Simulation summary

C4H8N2O2Se [P-1] was studied in HSE06+D3, where its calculated smallest direct gap equals 3.523 eV.
Within B3LYP, ZnHgTe2 [P21/m] is found to have a calculated smallest direct gap of 1.571 eV.
orthorhombic MgZnS2 [Pmc2_1] (uniaxially strained by -2.4% along [010]) was studied in M05-2X, where its calculated smallest direct gap equals 6.014 eV.
LaInS2 [R-3m] (+3% biaxial strain in the (0001) plane, other dimensions held) was studied in GW (G0W0@PBEsol), where its calculated smallest direct gap equals 2.599 eV.
ilmenite-type CaSnO3 (-4.5% equibiaxial strain in (0001), other strain components zero) was studied in GLLB-SC, where its calculated smallest direct gap equals 7.017 eV.
Within DFT (PBEsol), triclinic RbSeO4F [P-1] is found to have a calculated smallest direct gap of 2.974 eV.
monoclinic Ga3BN3P [Cm] was studied in hybrid DFT (HSE06) (remark: doubtful), where its calculated smallest direct gap equals 0.611 eV.
Within WC, tetragonal Li4UO5 [I4/m] ((001) in-plane biaxial strain of +2.25%) is found to have a calculated smallest direct gap of 2.199 eV.